First-principles data

We ran r²SCAN on Ti3Ru5 [P4/mmm] and found that its stiffness matrix element C33 is 398.8 GPa, its stiffness matrix element C44 is 103.9 GPa, its Voigt-Reuss-Hill Poisson ratio ν_VRH is 0.300, its longitudinal acoustic velocity (polycrystalline average) is 6.438 km s⁻¹, its S-wave velocity of the polycrystalline material is 3.442 km s⁻¹ and its Debye temperature ΘD from the average sound velocity is 471.4 K.